Computed values

- tetragonal Co2WZn [P4/mmm], -1.6% isotropic strain within the (001) plane: SevenNet-l3i5 (machine-learned potential) (remark: doubtful: it relaxed to a cell whose proportions differ from the given one's by over 8%) volume 12.4 Å³ per atom